First-principles data

Ba<sub>3</sub>ZnP<sub>2</sub>S (110) (P4/mmm, No. 123), 13.2 Å slab / GGA-PBE / average nearest-neighbour interatomic distance: 2.725 Å / distance between the top and bottom atomic planes of the slab: 9.995 Å / shortest interatomic distance: 2.215 Å
EuCd<sub>2</sub>As<sub>2</sub> (0001) (P-3m1, No. 164), 7.1 Å slab / GGA-PBEsol / average nearest-neighbour interatomic distance: 2.711 Å / distance between the top and bottom atomic planes of the slab: 4.685 Å / shortest interatomic distance: 2.610 Å
Pt<sub>2</sub>S<sub>2</sub>SeTe (P3m1, No. 156), nanosheet, layer count 1 / PBE+D3(BJ) / average nearest-neighbour interatomic distance: 2.494 Å / thickness d from the bottommost to the topmost atom: 7.749 Å / a-axis lattice constant: 3.727 Å
PdAl<sub>2</sub>, (111)-cut slab, ~14 Å thick, outermost Al replaced by Ge / GGA-PBE / average nearest-neighbour interatomic distance: 2.547 Å / thickness d from the bottommost to the topmost atom: 11.71 Å / nearest-neighbour separation between a substitutional atom and the host film: 2.530 Å